{"compound": "Li2Cd3SiTe6", "space_group": "P1, #1", "system": "bands: hse06, direction: fastest, kelvin: 300, field: 100, length: 50", "method": "ensemble Monte Carlo (on r2SCAN's valleys corrected by HSE06)", "mean velocity of electrons over their first 50 nm at 100 kV/cm [10⁷ cm/s]": 1.41, "electron mobility along the field by Monte Carlo [cm²/(V s)]": 230}